First-principles data

Task: estimate the PBEsol on r2SCAN+rVV10 geometries result for B1 CaO with 4 substitutional Mg on the Ca sublattice per 16-formula-unit supercell (one quasi-random cell, stress-free, space group Cm, pseudocubic axes a ≤ b ≤ c) (remark: not checked against measurements).
Answer: mean Born effective charge Z*aa of Ca 2.35 e, average Born effective charge of Ca along the b axis 2.35 e, average Born effective charge of Ca along the c axis 2.36 e, mean Born effective charge Z*aa of Mg 2.11 e, average Born effective charge of Mg along the b axis 2.11 e and average Born effective charge of Mg along the c axis 2.08 e

Q: What does PBEsol on r2SCAN+rVV10 geometries give for perovskite CaTiO3 with 4 Sr for Ca and 4 Hf for Ti in 8 formula units (one quasi-random cell, stress-free, space group P1, pseudocubic axes a ≤ b ≤ c) (remark: not checked against measurements)?
A: The mean Born effective charge Z*aa of Ca is 2.56 e, the average Born effective charge of Ca along the b axis is 2.55 e, the average Born effective charge of Ca along the c axis is 2.42 e, the mean Born effective charge Z*aa of Sr is 2.46 e, the average Born effective charge of Sr along the b axis is 2.49 e and the average Born effective charge of Sr along the c axis is 2.65 e.